Computed values

transition-state theory on optB88-vdW//r2SCAN+rVV10 (no better than guessing on published processes) run on bare W(110) versus amorphous Si3N4 with 4.3 NH2 and 4.3 NH per nm², initial uptake of Mo(C6H6)2 after the inhibitor acetic acid (100 Pa; a layer with a one-molecule gap in each cell wherever it stays), precursor at 10 Pa (remark: r2SCAN+rVV10 missed its lab check on sticking probabilities; first steps on ideal surfaces, not a film's selectivity; one patch of a glass that a learned potential made; the slab has a lower form; this approach missed its lab check on selectivity; uptake on Si3N4 is rough; uptake on W(110) is rough) finished: log10(R_W(110)/R_Si3N4) for uptake at 150 °C = -32.1, log10(R_W(110)/R_Si3N4) for uptake at 250 °C = -26.1, log10(R_W(110)/R_Si3N4) for uptake at 350 °C = -21.9